{"compound": "SrRh2Sn2", "space_group": "I4/mmm", "system": "(100)-oriented surface, 6.6 Å slab", "method": "PET-OMAD-S (machine-learned potential)", "surface energy per unit area [J m⁻²]": 1.16}
{"compound": "NbSe2I2", "space_group": "C2/m", "method": "PET-OMAD-S+D3(BJ) (machine-learned potential)", "remark": "doubtful: it relaxed to a cell whose proportions differ from the given one's by over 8%", "volume [Å^3/atom]": 26.3}
{"compound": "ordered RhNiAs0.5P0.5", "space_group": "P4mm", "system": "neutral Rh-on-As antisite, supercell size: 24 atoms", "method": "OFR2", "near-EF spin polarization [%]": -7.56, "net magnetic moment of the simulation cell (spin only) [μ_B]": 2.994, "maximum spin magnetic moment on a single atom [μ_B]": 0.986}
{"compound": "ordered In0.25Al0.75P0.75Sb0.25", "space_group": "Pm", "method": "hybrid DFT (HSE06)", "electron effective mass m* [m0]": 0.31}
{"compound": "Pd3Ni2", "space_group": "C2/c", "system": "(010)-oriented surface, 13.1 Å slab", "method": "hybrid DFT (HSE06)", "work function [eV]": 4.51}
{"compound": "RhAu8", "space_group": "I4/mmm", "system": "(100)-oriented surface, 8.6 Å slab", "method": "DFT (r2SCAN)", "remark": "doubtful", "work function [eV]": 5.05}
{"compound": "Fe2Pt5Pd5", "space_group": "C2/m", "system": "Pt-site Ag (next to 2 Fe, 7 Pd and 3 Pt), on 1 of 15 sublattice sites", "method": "DFT (r2SCAN)", "density of states within about 0.4 eV of the Fermi energy [states/eV per atom]": 0.760, "near-EF spin polarization [%]": -19.64, "net magnetic moment of the simulation cell (spin only) [μ_B]": 29.96, "maximum spin magnetic moment on a single atom [μ_B]": 3.571}
{"compound": "ordered Ba0.5Ca0.5RhGe", "space_group": "P4mm", "system": "neutral Ge-on-Rh antisite, supercell size: 24 atoms", "method": "DFT-LDA", "density of states within about 0.4 eV of the Fermi energy [states/eV per atom]": 0.610}
{"compound": "TaV2Co5", "space_group": "I4/mmm", "system": "(100)-oriented surface, 3.6 Å slab", "method": "DFT (r2SCAN)", "work function [eV]": 4.41}
{"compound": "Hf2ZrTiTe8", "system": "neutral Hf vacancy in a sheet, 36-atom cell", "method": "hybrid DFT (HSE06)", "density of states within about 0.4 eV of the Fermi energy [states/eV per atom]": 0.275}
{"compound": "Mg5Cd3S8", "space_group": "P-4", "system": "Au substituting for Cd (site 1 of 2), 1 in 6", "method": "hybrid DFT (HSE06)", "computed maximum gap around the Fermi energy [eV]": 2.338, "computed energy separation between the highest filled and lowest empty states [eV]": 0.000, "net magnetic moment of the simulation cell (spin only) [μ_B]": 1, "maximum spin magnetic moment on a single atom [μ_B]": 0.275}
{"compound": "Ba2AuP", "system": "(110)-oriented film, slab thickness of about 8 Å, surface indexed in the ordered cell", "method": "HISS", "computed lowest direct bandgap [eV]": 0.796}